First-principles data

crystal	symmetry	system	measured	functional	result
wurtzite GaN	P63mc	-1% equibiaxial strain in (0001)	unstrained GaN (P63mc): electronic permittivity = 5.5; unstrained GaN (hexagonal, P63mc): refractive index = 2.33 (at 1240 nm, at 1 eV)	PBEsol	lowest ω_opt(Γ) (< 0 if imaginary) 135.4 cm-1; ε_∞ (isotropic average) 5.778; isotropically averaged refractive index n(λ → ∞) 2.404
CuPt-ordered Ga0.5Al0.5As	-	-4.5% strain along the [0001] axis, no transverse cell relaxation	-	MACE-MPA-0 (machine-learned potential)	lowest ω_opt(Γ) (< 0 if imaginary) 68.25 cm-1
K2Ag2SeTe	P4mm	+2.4% strain along the [001] axis, no transverse cell relaxation	-	PBEsol	lowest ω_opt(Γ) (< 0 if imaginary) 18.15 cm-1
BaSnO2Cl2	P4mm	-	-	MACE-MPA-0 (machine-learned potential)	lowest ω_opt(Γ) (< 0 if imaginary) -98.94 cm-1